When Cl-decorated O vacancy near the interface of amorphous Al2O3 on amorphous InGaZnO4 (z = 0.6 Å into amorphous Al2O3, with z = 0 at interface 1) is calculated with r2SCAN meta-GGA (remark: one site in one model; a lower structure may be missing; not checked against measurements), the binding energy (positive if bound) relative to a free Cl atom (Fermi level at the VBM of amorphous InGaZnO4) is 0.41 eV, the binding energy (positive if bound) relative to a free Cl atom (Fermi level at mid-gap of amorphous InGaZnO4) is 1.16 eV and the binding energy (positive if bound) relative to a free Cl atom (Fermi level at the CBM of amorphous InGaZnO4) is 1.92 eV. We ran r2SCAN meta-GGA on the Cl-decorated Si dangling bond with one back bond each to Ge, O and Si near the interface of the HfO2/SiO2 stack with Si0.5Ge0.5(001) coherently strained to Si (0.6 Å inside Si0.5Ge0.5 from interface 1, the top Si0.5Ge0.5 (001) surface capped by SiO2) (remark: one site in one model; the site was built around H, so may be tight; a lower structure may be missing; not checked against measurements) and found that its binding energy (positive if bound) relative to a free Cl atom (charge 0 before and after) is 3.97 eV, its binding energy (positive if bound) relative to a free Cl atom (Fermi level at the VBM of Si0.5Ge0.5) is 3.97 eV, its binding energy (positive if bound) relative to a free Cl atom (Fermi level at mid-gap of Si0.5Ge0.5) is 3.97 eV and its binding energy (positive if bound) relative to a free Cl atom (Fermi level at the CBM of Si0.5Ge0.5) is 3.97 eV. We ran HISS on a Si dangling bond (backed by two O and one Si) with added Cl near the interface of SiO2 on Si(110) (z = 1.4 Å into amorphous SiO2, with z = 0 at interface 1) (remark: one site in one model; the site was built around H, so may be tight; a lower structure may be missing; not checked against measurements) and found that its binding energy (positive if bound) relative to a free Cl atom (charge 0 before and after) is 4.13 eV, its binding energy (positive if bound) relative to a free Cl atom (Fermi level at the VBM of Si) is 3.36 eV, its binding energy (positive if bound) relative to a free Cl atom (Fermi level at mid-gap of Si) is 4.07 eV and its binding energy (positive if bound) relative to a free Cl atom (Fermi level at the CBM of Si) is 4.13 eV. When a complex of one oxygen vacancy and one added chlorine atom near the boundary between an amorphous Al2O3 film and bixbyite-phase In2O3(001) (z = 0.1 Å into amorphous Al2O3, with z = 0 at interface 1) is calculated with HSE06 hybrid DFT (remark: one site in one model; includes a wider rearrangement of the stack; not checked against measurements), the binding energy (positive if bound) relative to a free Cl atom (charge +1 before and after) is 2.25 eV. When V_O + Cl near the interface of a-SiO2 on a-InGaZnO4 (model 2) (z = 0.5 Å into amorphous InGaZnO4, with z = 0 at interface 2) is calculated with HSE06 hybrid DFT (remark: one site in one model; includes a wider rearrangement of the stack; not checked against measurements), the binding energy (positive if bound) relative to a free Cl atom (charge +1 before and after) is 5.01 eV. When a trivalent silicon center (three Si-Si back bonds) plus added chlorine near the (001) Si/HfO2 boundary (0.6 Å deep in Si, interface 1, top HfO2/Si(001) interface) is calculated with HISS (remark: one site in one model; a nearby site is lower; a lower state of another sort isn't counted; the site was built around H, so may be tight; a lower structure may be missing; not checked against measurements), the binding energy (positive if bound) relative to a free Cl atom (Fermi level at the VBM of Si) is 2.91 eV. When an O vacancy with added Cl near the interface of orthorhombic Hf0.5Zr0.5O2(100) on amorphous SiO2 (in o-Hf0.5Zr0.5O2, 0.3 Å away from interface 1) is calculated with HISS (remark: one site in one model; not checked against measurements), the binding energy (positive if bound) relative to a free Cl atom (Fermi level at the VBM of orthorhombic Hf0.5Zr0.5O2) is 1.50 eV. We ran HISS on Cl added to a threefold-coordinated Si atom (bonded to three O) near the interface of SiO2 with the polar surfaces of 4H-SiC (in a-SiO2 4.6 Å from interface 1, the Si-face 4H-SiC(0001)/a-SiO2 interface) (remark: one site in one model; the site was built around H, so may be tight; a lower structure may be missing; not checked against measurements) and found that its binding energy (positive if bound) relative to a free Cl atom (charge 0 before and after) is 4.70 eV, its binding energy (positive if bound) relative to a free Cl atom (Fermi level at the VBM of 4H-SiC) is 2.29 eV, its binding energy (positive if bound) relative to a free Cl atom (Fermi level at mid-gap of 4H-SiC) is 4.13 eV and its binding energy (positive if bound) relative to a free Cl atom (Fermi level at the CBM of 4H-SiC) is 4.65 eV. When an In dangling bond (backed by two As and one O) with added Cl near the interface of HfO2 on In-terminated InAs(001) (distance into InAs from interface 1: 0.2 Å (upper cation-terminated (001) face of InAs, HfO2 overlayer)) is calculated with HSE06 hybrid DFT (remark: one site in one model; the site was built around H, so may be tight; a lower structure may be missing; the passivant also bonds to other atoms; not checked against measurements), the binding energy (positive if bound) relative to a free Cl atom (charge 0 before and after) is 3.31 eV, the binding energy (positive if bound) relative to a free Cl atom (Fermi level at the VBM of InAs) is 2.30 eV, the binding energy (positive if bound) relative to a free Cl atom (Fermi level at mid-gap of InAs) is 2.43 eV and the binding energy (positive if bound) relative to a free Cl atom (Fermi level at the CBM of InAs) is 2.55 eV. When an As dangling bond (backed by two Ga) with added Cl near the interface of Al2O3 on As-terminated GaAs(001) (0.7 Å deep in GaAs, interface 1, top As-terminated GaAs(001)/Al2O3 interface) is calculated with r2SCAN meta-GGA (remark: one site in one model; the site was built around H, so may be tight; a lower structure may be missing; the passivant doesn't stay bonded at the defect; the defect moves or rebonds away from this site; not checked against measurements), the binding energy (positive if bound) relative to a free Cl atom (charge 0 before and after) is 3.95 eV, the binding energy (positive if bound) relative to a free Cl atom (Fermi level at the VBM of GaAs) is 3.22 eV, the binding energy (positive if bound) relative to a free Cl atom (Fermi level at mid-gap of GaAs) is 3.64 eV and the binding energy (positive if bound) relative to a free Cl atom (Fermi level at the CBM of GaAs) is 3.56 eV. When a Si dangling bond (backed by three N) with added Cl near the interface of SiO2 on Si3N4 (z = 2.0 Å into amorphous Si3N4, with z = 0 at interface 1) is calculated with r2SCAN meta-GGA (remark: one site in one model; the site was built around H, so may be tight; a lower structure may be missing; not checked against measurements), the binding energy (positive if bound) relative to a free Cl atom (charge 0 before and after) is 4.62 eV, the binding energy (positive if bound) relative to a free Cl atom (Fermi level at the VBM of amorphous Si3N4) is 4.21 eV, the binding energy (positive if bound) relative to a free Cl atom (Fermi level at mid-gap of amorphous Si3N4) is 4.62 eV and the binding energy (positive if bound) relative to a free Cl atom (Fermi level at the CBM of amorphous Si3N4) is 3.28 eV. We ran HISS on an As dangling bond (backed by one Al, one Ga and one In) with added Cl near the interface of Al2O3 on As-terminated In0.5Ga0.5As(001) (0.8 Å into In0.5Ga0.5As from its As-terminated (001) underside, which forms interface 2 with Al2O3) (remark: one site in one model; the site was built around H, so may be tight; a lower structure may be missing; the passivant doesn't stay bonded at the defect; includes a wider rearrangement of the stack; the defect moves or rebonds away from this site; not checked against measurements) and found that its binding energy (positive if bound) relative to a free Cl atom (Fermi level at the CBM of In0.5Ga0.5As) is 3.24 eV. When Cl-decorated O vacancy near the interface of amorphous HfO2 on amorphous In2O3 (z = 6.5 Å into amorphous In2O3, with z = 0 at interface 1) is calculated with HISS (remark: one site in one model; a lower structure may be missing; not checked against measurements), the binding energy (positive if bound) relative to a free Cl atom (Fermi level at the VBM of amorphous In2O3) is 0.93 eV, the binding energy (positive if bound) relative to a free Cl atom (Fermi level at mid-gap of amorphous In2O3) is 2.41 eV and the binding energy (positive if bound) relative to a free Cl atom (Fermi level at the CBM of amorphous In2O3) is 3.89 eV. We ran r2SCAN meta-GGA on a trivalent germanium center (three Ge-Ge back bonds) plus added chlorine near the (001) Ge/Al2O3 boundary (0.5 Å inside the Ge from interface 2, where its bottom (001) surface meets Al2O3) (remark: one site in one model; the site was built around H, so may be tight; a lower structure may be missing; not checked against measurements) and found that its binding energy (positive if bound) relative to a free Cl atom (charge 0 before and after) is 2.74 eV, its binding energy (positive if bound) relative to a free Cl atom (Fermi level at the VBM of Ge) is 2.61 eV, its binding energy (positive if bound) relative to a free Cl atom (Fermi level at mid-gap of Ge) is 2.48 eV and its binding energy (positive if bound) relative to a free Cl atom (Fermi level at the CBM of Ge) is 2.35 eV. We ran HSE06 hybrid DFT on the Cl-decorated Si dangling bond with one back bond each to Ge, O and Si near the interface of the HfO2/SiO2 stack with Si0.75Ge0.25(001) coherently strained to Si (0.6 Å inside Si0.75Ge0.25 from interface 1, the top Si0.75Ge0.25 (001) surface capped by SiO2) (remark: one site in one model; the site was built around H, so may be tight; a lower structure may be missing; not checked against measurements) and found that its binding energy (positive if bound) relative to a free Cl atom (charge 0 before and after) is 3.77 eV, its binding energy (positive if bound) relative to a free Cl atom (Fermi level at the VBM of Si0.75Ge0.25) is 3.50 eV, its binding energy (positive if bound) relative to a free Cl atom (Fermi level at mid-gap of Si0.75Ge0.25) is 3.77 eV and its binding energy (positive if bound) relative to a free Cl atom (Fermi level at the CBM of Si0.75Ge0.25) is 3.77 eV. When a Si dangling bond (backed by two O and one Ge) with added Cl near the interface of SiO2 on Ge(001) (z = 1.1 Å into amorphous SiO2, with z = 0 at interface 2) is calculated with HISS (remark: one site in one model; the site was built around H, so may be tight; a lower structure may be missing; not checked against measurements), the binding energy (positive if bound) relative to a free Cl atom (Fermi level at the VBM of Ge) is 3.07 eV, the binding energy (positive if bound) relative to a free Cl atom (Fermi level at mid-gap of Ge) is 3.53 eV and the binding energy (positive if bound) relative to a free Cl atom (Fermi level at the CBM of Ge) is 4.00 eV. We ran r2SCAN meta-GGA on Cl-decorated O vacancy near the interface of amorphous Al2O3 on amorphous In3GaZn2O8 (z = 0.4 Å into amorphous Al2O3, with z = 0 at interface 1) (remark: one site in one model; a lower structure may be missing; not checked against measurements) and found that its binding energy (positive if bound) relative to a free Cl atom (Fermi level at the VBM of amorphous In3GaZn2O8) is 1.15 eV, its binding energy (positive if bound) relative to a free Cl atom (Fermi level at mid-gap of amorphous In3GaZn2O8) is 1.74 eV and its binding energy (positive if bound) relative to a free Cl atom (Fermi level at the CBM of amorphous In3GaZn2O8) is 2.33 eV. When a Si dangling bond (backed by three Si) with added Cl near the interface of Al2O3 on Si(001) (0.9 Å into the Si from interface 1, the upper (001) face of Si against Al2O3) is calculated with HISS (remark: one site in one model; the site was built around H, so may be tight; a lower structure may be missing; the passivant also bonds to other atoms; not checked against measurements), the binding energy (positive if bound) relative to a free Cl atom (charge 0 before and after) is 2.55 eV, the binding energy (positive if bound) relative to a free Cl atom (Fermi level at the VBM of Si) is 2.37 eV, the binding energy (positive if bound) relative to a free Cl atom (Fermi level at mid-gap of Si) is 2.55 eV and the binding energy (positive if bound) relative to a free Cl atom (Fermi level at the CBM of Si) is 2.01 eV. When Cl-decorated O vacancy near the interface of amorphous HfO2 on amorphous In3GaZn2O8 (z = 0.1 Å into amorphous HfO2, with z = 0 at interface 1) is calculated with r2SCAN meta-GGA (remark: one site in one model; a lower structure may be missing; not checked against measurements), the binding energy (positive if bound) relative to a free Cl atom (Fermi level at the VBM of amorphous In3GaZn2O8) is 0.89 eV, the binding energy (positive if bound) relative to a free Cl atom (Fermi level at mid-gap of amorphous In3GaZn2O8) is 1.48 eV and the binding energy (positive if bound) relative to a free Cl atom (Fermi level at the CBM of amorphous In3GaZn2O8) is 2.07 eV. When Cl-decorated O vacancy near the interface of amorphous HfO2 on amorphous InGaZn4O7 (z = 0.2 Å into amorphous HfO2, with z = 0 at interface 1) is calculated with HISS (remark: one site in one model; the defect moves or rebonds away from this site; a lower structure may be missing; not checked against measurements), the binding energy (positive if bound) relative to a free Cl atom (Fermi level at the VBM of amorphous InGaZn4O7) is -1.55 eV, the binding energy (positive if bound) relative to a free Cl atom (Fermi level at mid-gap of amorphous InGaZn4O7) is 0.14 eV and the binding energy (positive if bound) relative to a free Cl atom (Fermi level at the CBM of amorphous InGaZn4O7) is 1.84 eV. When a Ga dangling bond (backed by three N) with added Cl near the interface of Al2O3 on Al0.25Ga0.75N(0001) (d = 0.8 Å into Al0.25Ga0.75N, interface 1: Ga-polar Al0.25Ga0.75N(0001)/Al2O3) is calculated with HISS (remark: one site in one model; the site was built around H, so may be tight; a lower structure may be missing; the passivant also bonds to other atoms; not checked against measurements), the binding energy (positive if bound) relative to a free Cl atom (Fermi level at the VBM of Al0.25Ga0.75N) is 0.53 eV. When Cl-decorated O vacancy near the interface of amorphous HfO2 on amorphous InGa3Zn2O8 (z = 0.7 Å into amorphous InGa3Zn2O8, with z = 0 at interface 1) is calculated with HISS (remark: one site in one model; not checked against measurements), the binding energy (positive if bound) relative to a free Cl atom (Fermi level at the CBM of amorphous InGa3Zn2O8) is 3.02 eV.